Simulation summary

## tetragonal Ag2Ge2Sm (space group I4/mmm, no. 139)
DFT (r2SCAN) results
number of 4p electrons per germanium atom in filled states: 3.2
centre of gravity of the occupied Ge 4p states with respect to the Fermi energy: -3.37 eV

## tetragonal SrY<sub>2</sub>Ge<sub>2</sub> (space group P4/mbm)
DFT (r2SCAN) results
number of 4d electrons per yttrium atom in filled states: 2.1
centre of gravity of the occupied Y 4d states with respect to the Fermi energy: -1.61 eV
number of 4s electrons per germanium atom in filled states: 1.4
centre of gravity of the occupied Ge 4s states with respect to the Fermi energy: -8.44 eV
number of 4p electrons per germanium atom in filled states: 3.3
centre of gravity of the occupied Ge 4p states with respect to the Fermi energy: -2.30 eV

## CeRuSn (space group C2/m)
DFT (r2SCAN) results
number of 5d electrons per cerium atom in filled states: 2.4
centre of gravity of the occupied Ce 5d states with respect to the Fermi energy: -2.83 eV
number of 4f electrons per cerium atom in filled states: 1.1
centre of gravity of the occupied Ce 4f states with respect to the Fermi energy: -1.54 eV
number of 4d electrons per ruthenium atom in filled states: 7.3
centre of gravity of the occupied Ru 4d states with respect to the Fermi energy: -2.81 eV

## cubic Tl<sub>2</sub>HgPdF<sub>6</sub> (space group Fm-3m)
DFT (r2SCAN) results
number of 4d electrons per palladium atom in filled states: 8.3
barycentre of the filled part of the Pd 4d band referenced to the valence band edge E<sub>v</sub>: -2.24 eV
number of 2p electrons per fluorine atom in filled states: 5.7
barycentre of the filled part of the F 2p band referenced to the valence band edge E<sub>v</sub>: -4.26 eV

## trigonal IrCuSn<sub>2</sub> (space group P-3m1)
DFT (r2SCAN) results
number of 5p electrons per tin atom in filled states: 2.6
centre of gravity of the occupied Sn 5p states with respect to the Fermi energy: -3.46 eV

## rhombohedral SrNiPdGa (space group R3m)
DFT (r2SCAN) results
number of 4p electrons per gallium atom in filled states: 2.6
centre of gravity of the occupied Ga 4p states with respect to the Fermi energy: -2.76 eV

## SrZn3Sn3 (space group R-3m)
DFT (r2SCAN) results
number of 3d electrons per zinc atom in filled states: 10
centre of gravity of the occupied Zn 3d states with respect to the Fermi energy: -7.59 eV
number of 5s electrons per tin atom in filled states: 1.7
centre of gravity of the occupied Sn 5s states with respect to the Fermi energy: -6.95 eV
number of 5p electrons per tin atom in filled states: 3.2
centre of gravity of the occupied Sn 5p states with respect to the Fermi energy: -2.48 eV

## Fe7Zn (space group Fm-3m)
DFT (r2SCAN) results
number of 3d electrons per iron atom in filled states: 6.8
centre of gravity of the occupied Fe 3d states with respect to the Fermi energy: -2.67 eV
number of 3d electrons per zinc atom in filled states: 9.9
centre of gravity of the occupied Zn 3d states with respect to the Fermi energy: -7.50 eV

## monoclinic Tl<sub>2</sub>NpPuS<sub>4</sub> (space group P2/m)
r2SCAN+rVV10 results
number of 6d electrons per plutonium atom in filled states: 2.0
number of 5f electrons per plutonium atom in filled states: 5.3
barycentre of the filled part of the Pu 5f band referenced to the valence band edge E<sub>v</sub>: -1.03 eV
number of 3p electrons per sulfur atom in filled states: 4.5
barycentre of the filled part of the S 3p band referenced to the valence band edge E<sub>v</sub>: -3.38 eV

## orthorhombic Cd<sub>2</sub>ZnS<sub>3</sub> (space group Imm2)
DFT (r2SCAN) results
number of 4d electrons per cadmium atom in filled states: 10
barycentre of the filled part of the Cd 4d band referenced to the valence band edge E<sub>v</sub>: -7.65 eV
number of 3d electrons per zinc atom in filled states: 10
barycentre of the filled part of the Zn 3d band referenced to the valence band edge E<sub>v</sub>: -5.99 eV
number of 3p electrons per sulfur atom in filled states: 5.2
barycentre of the filled part of the S 3p band referenced to the valence band edge E<sub>v</sub>: -2.19 eV

## orthorhombic BaSrAuSi<sub>3</sub> (space group Fmmm)
DFT (r2SCAN) results
number of 5p electrons per barium atom in filled states: 6.0
centre of gravity of the occupied Ba 5p states with respect to the Fermi energy: -13.70 eV
number of 5d electrons per gold atom in filled states: 9.7
centre of gravity of the occupied Au 5d states with respect to the Fermi energy: -5.31 eV
number of 3p electrons per silicon atom in filled states: 3.4
centre of gravity of the occupied Si 3p states with respect to the Fermi energy: -3.05 eV

## ScRu4Sn3 (space group I4/mmm)
DFT (r2SCAN) results
number of 3d electrons per scandium atom in filled states: 1.8
centre of gravity of the occupied Sc 3d states with respect to the Fermi energy: -2.40 eV
number of 4d electrons per ruthenium atom in filled states: 7.6
centre of gravity of the occupied Ru 4d states with respect to the Fermi energy: -2.22 eV
number of 5s electrons per tin atom in filled states: 1.2
centre of gravity of the occupied Sn 5s states with respect to the Fermi energy: -8.67 eV